Mn4FeCo7Si4 (space group Amm2, #38)
functional: DFT (r2SCAN)
enthalpy of formation: -0.44 eV/atom

AgZnVO4 (space group Pc, #7)
functional: DFT (r2SCAN)
enthalpy of formation: -1.79 eV/atom

MnRuO4 (space group I41md, #109)
functional: hybrid DFT (HSE06)
enthalpy of formation: -1.35 eV/atom

S4I (space group P21, #4)
functional: r2SCAN+D4
enthalpy of formation: 0.02 eV/atom

Sc2Ti2B5C (space group P-3m1, #164)
functional: DFT (r2SCAN)
enthalpy of formation: -0.93 eV/atom

Mn2Ag15O3 (space group P-3m1)
functional: DFT (r2SCAN)
enthalpy of formation: -0.46 eV/atom

MgMn(OH)6 (space group R3, #146)
functional: r2SCAN+rVV10
enthalpy of formation: -1.57 eV/atom

CsMnTe2 (space group C2/c)
functional: DFT-PBE
enthalpy of formation: -0.56 eV/atom

GdRuGa3 (space group Pm-3m)
functional: DFT (r2SCAN)
enthalpy of formation: -0.60 eV/atom

ThAgSi (space group P-6m2, #187)
functional: DFT (r2SCAN)
enthalpy of formation: -0.48 eV/atom

In(OH)3 (space group Cc)
functional: DFT (r2SCAN)
enthalpy of formation: -1.35 eV/atom
experimental value: In(OH)3 (Im-3): formation enthalpy -895 kJ/mol (298 K)

KInI4 (space group I-4, #82)
functional: DFT (r2SCAN)
enthalpy of formation: -1.00 eV/atom

Bi2Se3 (space group Immm)
functional: r2SCAN+rVV10
enthalpy of formation: -0.36 eV/atom
experimental value: Bi2Se3 (R-3m): formation enthalpy -33.9 kcal/mol (298 K, free-energy function of solid estimated, Knudsen effusion)

HfAuAl (space group R3m, #160)
functional: DFT (r2SCAN)
enthalpy of formation: -0.59 eV/atom

RbP2N3S (space group Pma2, #28)
functional: r2SCAN+rVV10
enthalpy of formation: -0.61 eV/atom

TlBaCuS3 (space group Cmcm, #63)
functional: DFT (r2SCAN)
enthalpy of formation: -0.95 eV/atom